Within r²SCAN+rVV10 with HSE06 band edges, NaTmS2(10-14) (R-3m) covered by Pb2ZrTiO6(100) (I4mm) [perovskite (110)], coincidence cell 2 (remark: 4f levels left out) is found to have a VBM of Pb2ZrTiO6 relative to NaTmS2 of -0.526 eV.
P-42m AgIn5Se8(001) on Fd-3m MgAl2O4(100) was studied in r²SCAN+rVV10 with HSE06 band edges, where its VBM of AgIn5Se8 relative to MgAl2O4 equals 2.97 eV and its CBM of AgIn5Se8 relative to MgAl2O4 equals -3.11 eV.
Within r²SCAN+rVV10, CuPd(110) on TaN-ended TaN(10−11) (tungsten carbide structure) is found to have a work of separation (WoS) of 3.20 J m-2, a min(W_sep, 2γ_metal) of 3.20 J m-2, a Young's contact angle of 50.0 degrees and an interfacial separation of 2.12 angstrom.
P213 CoSi(100) on P-4m2 CdZnTe2(001) [zincblende (100)] was studied in r²SCAN+rVV10 (remark: this method failed a lab check: work of separation), where its work of interfacial separation equals 1.24 J m-2.
LaSe(100) (Fm-3m) on top of CdTe(100) (F-43m) was studied in r²SCAN+rVV10 (remark: this method failed a lab check: work of separation), where its work of interfacial separation equals 0.956 J m-2.
CuInW2O8 in C2/c was studied in r²SCAN, where its mass per unit volume equals 8.06 g/cm^3, its energy above the convex hull of competing phases equals -8 meV atom⁻¹ and its cohesive energy per atom equals 5.75 eV/atom.
Within HSE06 + SOC, the GaAs/InxGa1−xP (x = 0.3125) interface grown on Al0.75Ga0.25As(001) is found to have a CBM of In0.3125Ga0.6875P relative to GaAs of 0.268 eV, a VBM of GaAs relative to In0.3125Ga0.6875P of 0.385 eV, a calculated band gap E_g of GaAs of 1.28 eV and a calculated band gap E_g of In0.3125Ga0.6875P of 1.93 eV.
Within r²SCAN+rVV10, NdAu2Al2 in P4/nmm is found to have a r2SCAN+rVV10 work of adhesion W_ad with Al(111) of 2.07 J m-2, an excess energy per unit area of the interface with aluminum (111) at the r²SCAN+rVV10 level of 0.51 J m-2 and a wetting ratio with the aluminum (111) surface calculated using r2SCAN with the rVV10 van der Waals correction of 0.946.
Al(111) (Fm-3m) on top of NbSb2(20-1) (C2/m) was studied in r²SCAN+rVV10, where its work of interfacial separation equals 1.36 J m-2, its minimum interfacial distance equals 2.70 angstrom and its contact potential difference Φ(Al) − Φ(NbSb2) equals -0.798 eV.
Within r²SCAN+rVV10 with HSE06 band edges, BaTiO3(100) (P4mm) covered by SrH2(001) (Pnma) is found to have a VBM of SrH2 relative to BaTiO3 of 2.26 eV and a CBM of SrH2 relative to BaTiO3 of 3.18 eV.
Pt3Te4(0001) (R-3m) on top of TiC(100) (Fm-3m) was studied in r²SCAN+rVV10, where its work of interfacial separation equals 0.680 J m-2, its minimum interfacial distance equals 2.30 angstrom and its contact potential difference Φ(Pt3Te4) − Φ(TiC) equals 0.161 eV.
double perovskite Ba2InNbO6 was studied in G0W0 with the Bethe-Salpeter equation (from r²SCAN), where its calculated optical bandgap at the G0W0/BSE level equals 4.45 eV, its lowest direct exciton energy (G0W0+BSE) equals 4.51 eV and its calculated exciton binding energy included in the optical gap equals 1.02 eV.
Within r²SCAN+rVV10, Fm-3m BaTe(100) on P2/c ScNbO4(110), fit 2 is found to have a work of interfacial separation of 0.649 J m-2, a minimum interfacial distance of 2.58 angstrom and an interface dipole of -0.299 eV.
Pm-3m PbTiO3(110) on Pnma LaGaO3(100) was studied in r²SCAN+rVV10, where its work of interfacial separation equals 2.93 J m-2, its minimum interfacial distance equals 1.91 angstrom and its interface dipole equals -0.0318 eV.
Within r²SCAN+rVV10, Sb2Te(0001) (P-3m1) on top of MoS2(0001) (P63/mmc) is found to have a minimum interfacial distance of 3.55 angstrom and an interface dipole of -0.481 eV.
Y3Ge4(001) (Cmcm) on top of Zr5Te4(100) (I4/m) was studied in r²SCAN+rVV10, where its work of interfacial separation equals 1.20 J m-2, its minimum interfacial distance equals 2.86 angstrom and its contact potential difference Φ(Y3Ge4) − Φ(Zr5Te4) equals 0.947 eV.
Within r²SCAN+rVV10, FePt(100) (P4/mmm) on top of SrAl4O7(001) (C2/c), coincidence cell 3 (remark: this method failed a lab check: work of separation) is found to have a work of interfacial separation of 1.38 J m-2.
Within r²SCAN+rVV10 with HSE06 band edges, HfO2(110) (Pca21) covered by BaTiO3(110) (P4mm) is found to have a VBM of BaTiO3 relative to HfO2 of 0.210 eV and a CBM of BaTiO3 relative to HfO2 of -2.55 eV.
Within r²SCAN+rVV10 with HSE06 band edges, CdS(11-20) (P63mc) covered by CaCN2(11-20) (R-3m) is found to have a VBM of CaCN2 relative to CdS of -0.178 eV and a CBM of CaCN2 relative to CdS of 2.48 eV.
Within r²SCAN+rVV10 with HSE06 band edges, Ni2Ge(001) (Pnma) on top of BP(110) (F-43m) (remark: this method failed a lab check: a barrier's change between two metals on one substrate) is found to have an n-type SBH of 1.27 eV and a p-type SBH of 0.685 eV.
LiTl(100) (Pm-3m) on top of ZrN(100) (Fm-3m) was studied in r²SCAN+rVV10, where its work of interfacial separation equals 1.25 J m-2, its minimum interfacial distance equals 2.84 angstrom and its contact potential difference Φ(LiTl) − Φ(ZrN) equals 1.67 eV.
YPtSb(110) (F-43m) on top of HfS2(0001) (P-3m1) was studied in r²SCAN+rVV10, where its work of interfacial separation equals 0.755 J m-2, its minimum interfacial distance equals 2.56 angstrom and its interface dipole equals -1.28 eV.
Within r²SCAN+rVV10, AuSn(10-10) (P63/mmc) on top of Sr2TiO4(110) (I4/mmm) is found to have a minimum interfacial distance of 2.08 angstrom and an interface dipole of 1.16 eV.
Within r²SCAN+rVV10 with HSE06 band edges, Ag2O(100) (Pn-3m) covered by SrTe(100) (Fm-3m), coincidence cell 2 is found to have a VBM of SrTe relative to Ag2O of 0.307 eV and a CBM of SrTe relative to Ag2O of 1.47 eV.
Within r²SCAN+rVV10 with HSE06 band edges, Ca2SnO4(010) (Pbam) covered by SnO2(101) (P42/mnm), coincidence cell 3 is found to have a VBM of SnO2 relative to Ca2SnO4 of -0.187 eV and a CBM of SnO2 relative to Ca2SnO4 of -1.81 eV.
Fm-3m Ag(100) on I4mm BaSrTi2O6(110) [perovskite (100)] was studied in r²SCAN+rVV10 (remark: this method failed a lab check: work of separation), where its work of interfacial separation equals 1.10 J m-2.
R-3m Bi2Te3(0001) on P63/mmc LaSeF(0001) was studied in r²SCAN+rVV10, where its work of interfacial separation equals 0.232 J m-2, its minimum interfacial distance equals 3.19 angstrom and its interface dipole equals -0.0406 eV.
Sc3ReO in C2/m was studied in r²SCAN, where its total magnetic moment per atom equals 0.00 μ_B/atom.
Re(0001) (P63/mmc) on top of CuInSe2(101) (I-42d) was studied in r²SCAN+rVV10 with HSE06 band edges (remark: this method failed a lab check: a barrier's change between two metals on one substrate), where its n-type SBH equals 0.137 eV and its p-type SBH equals 0.605 eV.
Within r²SCAN+rVV10, AlInAs2(001) (P-4m2) [zincblende (100)] on top of CrN(100) (Fm-3m) is found to have a work of interfacial separation of 1.13 J m-2, a minimum interfacial distance of 2.24 angstrom and an interface dipole of 0.344 eV.
Within r²SCAN+rVV10, KCuO2(110) (Cmcm) on top of Ba2BiSbO6(0001) (R-3) is found to have a work of interfacial separation of 0.651 J m-2, a minimum interfacial distance of 2.61 angstrom and an interface dipole of -0.572 eV.
Within r²SCAN+rVV10 with HSE06 band edges, BN(110) (F-43m) covered by SnS2(0001) (P-3m1) is found to have a VBM of SnS2 relative to BN of 0.681 eV and a CBM of SnS2 relative to BN of -2.83 eV.